| formula | space group | case | theory | result |
|---|---|---|---|---|
| AgYCaS3(001) surface | P21/m | 8.8 Å film | DFT-LDA | VBM depth below vacuum 5.4 eV |
| In2SSe2 | - | Te substituting for Se (site 1 of 2) in a sheet, 1 in 8 | TASK | conduction band minimum below the vacuum level 4.0 eV |